| Crystal | System | Theory | Remark | Result |
|---|---|---|---|---|
| non-crystalline Al2O3 with 7.2 surface OH groups per square nanometer | inhibitor layer of 2,2,6,6-tetramethyl-3,5-heptanedione (enol) (bound by Hthd + OH* → C11H19O2* + H2O), 1.11 nm² cell | rev-vdW-DF2//r²SCAN+rVV10 | r2SCAN+rVV10 missed its lab check on layers' densities and losses; one patch of a glass that a learned potential made; the slab has a lower form | saturation coverage θ_sat (filled until no sites remain or further molecules gain over 1.0 eV less than the first) 1.8 molecules per nm² |
| non-crystalline SiO2 with 4.1 surface OH groups per square nanometer | inhibitor layer of pinacolborane (bound by HBpin + H* → BC6H12O2* + H2), 1.45 nm² cell | rev-vdW-DF2//r²SCAN+rVV10 | r2SCAN+rVV10 missed its lab check on layers' densities and losses; one patch of a glass that a learned potential made; sensitive to the site; the slab has a lower form; this layer may not form | saturation coverage θ_sat (filled until no sites remain or further molecules gain over 1.0 eV less than the first) 2.8 molecules per nm² |
| pristine W(110) | inhibitor layer of hexanethiol (bound by HexSH → C6H13S* + ½ H2), 1.48 nm² cell | rev-vdW-DF2//r²SCAN+rVV10 | r2SCAN+rVV10 missed its lab check on layers' densities and losses | saturation coverage θ_sat (filled until no sites remain or further molecules gain over 2.0 eV less than the first) 6.1 molecules per nm² |
| non-crystalline HfO2 with 6.7 surface OH groups per square nanometer | inhibitor layer of pyrrole (bound by pyrrole + OH* → C4H4N* + H2O), 1.19 nm² cell | optB88-vdW//r²SCAN+rVV10 | r2SCAN+rVV10 missed its lab check on layers' densities and losses; one patch of a glass that a learned potential made; the full layer is unfavourable at 200 °C and 100 Pa | saturation coverage θ_sat (filled until no sites remain or further molecules gain over 0.5 eV less than the first) 3.3 molecules per nm² |